Computed values

Calculations on a neutral Ti interstitial in hexagonal BaTiO3 (P63/mmc) (30-atom cell, from the pure elements) with DFT-PBE yield a defect formation energy of 3.47 eV.

Calculations on the neutral B_i defect in ZrTi2N3 (P-3m1, no. 164) (24-atom supercell, elemental reference states) with rSCAN (remark: doubtful: it includes the strain energy of another functional's geometry) yield a defect formation energy of 5.20 eV.

Calculations on the neutral V_N defect in cubic scandium nitride (supercell size: 32 atoms, chemical potential limit: Sc-rich) with DFT-r2SCAN yield a defect formation energy of -0.41 eV.

Calculations on a neutral Sr vacancy in NaSrAs (P-62m) (27-atom cell, from the pure elements) with MACE-MPA-0 (machine-learned potential) yield a defect formation energy of 2.79 eV.

Calculations on the neutral Cu_Al defect in AlCu (R-3m, no. 166) (supercell size: 32 atoms, chemical potential limit: Al-rich) with PBE+D3(BJ) (remark: doubtful: it includes the strain energy of another functional's geometry) yield a defect formation energy of 0.41 eV.

Calculations on the neutral V_O defect (next to 2 Si) in TiSi2O6 (C222, no. 21) (36-atom supercell, elemental reference states) with SevenNet-l3i5 (machine-learned potential) yield a defect formation energy of 5.72 eV.

With DFT-PBEsol, we obtain for a neutral Ga vacancy (site 3 of 3) in In4Ga3AlN8 (Cm) (32-atom cell, from the pure elements) a defect formation energy of 7.54 eV.

Calculations on the neutral V_Ta defect in HfTaTe4 (P-3m1, no. 164) (24-atom supercell, elemental reference states) with r2SCAN+rVV10 (remark: doubtful: it includes the strain energy of another functional's geometry) yield a defect formation energy of 1.67 eV.

Calculations on the neutral Si_i defect in PbGeSi14 (P-42m, no. 111) (32-atom supercell, elemental reference states) with DFT-PBE (remark: doubtful: it includes the strain energy of another functional's geometry) yield a defect formation energy of 2.48 eV.

Calculations on the neutral V_Ag defect in Sr2AgAuP2 (P-6m2, no. 187) (24-atom supercell, elemental reference states) with DFT-PBE yield a defect formation energy of 0.47 eV.

With DFT-PBE, we obtain for the neutral V_In defect in InAlO3 (P63/mmc, no. 194) (30-atom supercell, elemental reference states) a defect formation energy of 8.20 eV.

Calculations on the neutral Sb_In defect in GaInSb2 (P3m1, no. 156) (36-atom supercell, elemental reference states) with PET-OMat-S (machine-learned potential) yield a defect formation energy of 1.14 eV.

With PET-OMat-S (machine-learned potential), we obtain for the neutral V_Hf defect in HfTiN2 (P4/mmm, no. 123) (32-atom supercell, elemental reference states) a defect formation energy of 3.11 eV.

With MACE-MPA-0 (machine-learned potential), we obtain for the neutral Zn_Mg defect in MgZnO2 (R-3m, no. 166) (+2.4% equibiaxial strain in (0001) ∥ cubic {111}, supercell size: 28 atoms, pure elemental reservoirs) a defect formation energy of 2.79 eV.

Calculations on the neutral Sb_Cd defect (4-fold site) in SrCd2PSb (P3m1, no. 156) (30-atom supercell, elemental reference states) with BLYP (remark: doubtful: it includes the strain energy of another functional's geometry) yield a defect formation energy of 2.25 eV.

With DFT-r2SCAN, we obtain for a neutral O vacancy (site 2 of 5) in MgZn4O5 (Cm) (30-atom cell, from the pure elements) (remark: doubtful: it includes the strain energy of another functional's geometry) a defect formation energy of 5.32 eV.

Calculations on the neutral V_O defect (site 3 of 4) in CsLiH4SO5 (Cm, no. 8) (24-atom supercell, elemental reference states) with PBE+D3(BJ) (remark: doubtful: it includes the strain energy of another functional's geometry) yield a defect formation energy of 3.60 eV.

With DFT-PBEsol, we obtain for the neutral V_Pt defect (10-fold site) in NbPt2Si3 (Pmc21, no. 26) (24-atom supercell, elemental reference states) a defect formation energy of 2.54 eV.

Calculations on the neutral V_Al defect in In2AlSbAs2 (I-4m2, no. 119) ((001) biaxial strain ε = -3% (indexed on the ordered crystal's axes), 30 atoms per cell, elemental reference states) with DFT-PBEsol (remark: doubtful: it includes the strain energy of another functional's geometry) yield a defect formation energy of 3.09 eV.

With AM05, we obtain for the neutral Mo_Nb defect in NbMoN2 (P-6m2, no. 187) (48-atom supercell, elemental reference states) (remark: doubtful: it includes the strain energy of another functional's geometry) a defect formation energy of 1.69 eV.

Calculations on the neutral V_Ga defect (next to 1 P and 3 Sb) in Ga2PSb (R3m, no. 160) (32-atom supercell, elemental reference states) with DFT-PBEsol (remark: doubtful) yield a defect formation energy of 1.43 eV.

Calculations on the neutral V_Ti defect in HfTiO4 (hafnium titanate) (P21212, no. 18) (24-atom supercell, elemental reference states) with DFT-PBEsol yield a defect formation energy of 15.81 eV.

With MACE-MPA-0 (machine-learned potential), we obtain for the neutral N_i defect in hexagonal nickel nitride (supercell size: 24 atoms, chemical potential limit: Ni-rich) a defect formation energy of 1.37 eV.

Calculations on the neutral V_Pd defect in PtPdGeSi (Pmc21, no. 26) (32-atom supercell, elemental reference states) with MACE-MPA-0 (machine-learned potential) yield a defect formation energy of 1.65 eV.

Calculations on the neutral H_i defect in rock-salt zinc oxide (Fm-3m, no. 225) (supercell size: 32 atoms, chemical potential limit: Zn-rich) with RPBE+D3 (remark: doubtful: it includes the strain energy of another functional's geometry) yield a defect formation energy of 2.12 eV.

Calculations on the neutral V_O defect in KNa2AuO2 (Pnnm, no. 58) (24-atom supercell, elemental reference states) with RPBE (remark: doubtful: it includes the strain energy of another functional's geometry) yield a defect formation energy of 3.11 eV.

Calculations on the neutral C_i defect in Ti5Se4 (I4/m, no. 87) (supercell size: 27 atoms, chemical potential limit: Ti-rich) with DFT-r2SCAN yield a defect formation energy of 1.50 eV.

Calculations on a neutral Se interstitial in TaNb3Se8 (P3m1) (36-atom cell, from the pure elements) with PBE+D3(BJ) yield a defect formation energy of 1.46 eV.

With DFT-r2SCAN, we obtain for the neutral Nb_Ta defect (site 1 of 3) in Ta5NbN6 (Pmm2, no. 25) (24-atom supercell, elemental reference states) a defect formation energy of -0.07 eV.

Calculations on the neutral H_i defect in 2H-silicon carbide (P63mc, no. 186) (supercell size: 48 atoms, chemical potential limit: C-rich) with DFT-PBE yield a defect formation energy of 2.92 eV.

Calculations on the neutral V_Co defect in FeCoB2 (Pmn21, no. 31) (32-atom supercell, elemental reference states) with MACE-MPA-0 (machine-learned potential) yield a defect formation energy of 1.50 eV.

With PBE+D3(BJ), we obtain for the neutral W_Nb defect in NbWS4 (P-6m2, no. 187) (24-atom supercell, elemental reference states) a defect formation energy of 0.55 eV.